Calculated properties

crystal, symmetry, case, method, remark, result
VMn4Mo5, "P4/mmm, no. 123", -, DFT-r2SCAN, -, Poisson's ratio νH in the Hill approximation 0.343; vL (polycrystal) 6.543 km/s; transverse wave speed cT in a polycrystalline solid 3.200 km/s; elastic-constant Debye temperature TD 451.2 K
Na9PTe3, "Pm-3m, no. 221", -, DFT-r2SCAN, -, Poisson's ratio νH in the Hill approximation 0.234; vL (polycrystal) 3.888 km/s; transverse wave speed cT in a polycrystalline solid 2.292 km/s; elastic-constant Debye temperature TD 247.0 K
cubic antiperovskite Ca3GeO, "Pm-3m, no. 221", -, DFT-r2SCAN, -, Poisson's ratio νH in the Hill approximation 0.166; vL (polycrystal) 6.452 km/s; transverse wave speed cT in a polycrystalline solid 4.084 km/s; elastic-constant Debye temperature TD 486.2 K
WZn7, "Fm-3m, no. 225", -, DFT-r2SCAN, -, Poisson's ratio νH in the Hill approximation 0.308; vL (polycrystal) 4.599 km/s; transverse wave speed cT in a polycrystalline solid 2.423 km/s; elastic-constant Debye temperature TD 332.5 K
TaIrCo4, "F-43m, no. 216", -, DFT-r2SCAN, doubtful, Poisson's ratio νH in the Hill approximation 0.335; vL (polycrystal) 5.232 km/s; transverse wave speed cT in a polycrystalline solid 2.610 km/s; elastic-constant Debye temperature TD 377.4 K
TlVN2, "Fd-3m, no. 227", -, B3LYP, -, Poisson's ratio νH in the Hill approximation 0.379; vL (polycrystal) 4.861 km/s; transverse wave speed cT in a polycrystalline solid 2.147 km/s; elastic-constant Debye temperature TD 276.8 K
TaNi7, "P-6m2, no. 187", -, DFT-HSE06, -, Poisson's ratio νH in the Hill approximation 0.332; vL (polycrystal) 5.543 km/s; transverse wave speed cT in a polycrystalline solid 2.783 km/s; elastic-constant Debye temperature TD 414.9 K
GaSe2, "P1, no. 1", -, DFT-PBEsol, -, Poisson's ratio νH in the Hill approximation 0.207; vL (polycrystal) 3.183 km/s; transverse wave speed cT in a polycrystalline solid 1.934 km/s; elastic-constant Debye temperature TD 220.7 K
TiMnCoSn, "F-43m, no. 216", -, DFT-HSE06, -, Poisson's ratio νH in the Hill approximation 0.229; vL (polycrystal) 6.626 km/s; transverse wave speed cT in a polycrystalline solid 3.930 km/s; elastic-constant Debye temperature TD 544.2 K
SiF4, "I-43m, no. 217", -, rVV10, -, Poisson's ratio νH in the Hill approximation 0.321
SiGe, "Pnnm, no. 58", using the SiSn cell parameters, DFT-r2SCAN, doubtful, Poisson's ratio νH in the Hill approximation -0.101
MgY, "Pm-3m, no. 221", using the MgLa cell parameters, DFT-r2SCAN, doubtful, Poisson's ratio νH in the Hill approximation 0.177